| compound | space group | theory | remark | ΔE_mix vs. Cmcm Zr3Fe and Cmcm Hf3Fe [meV/atom] |
|---|---|---|---|---|
| FeZrHf2 | Cmc2_1 | SG4 | doubtful: it includes the strain energy of another functional's geometry | 5.085 |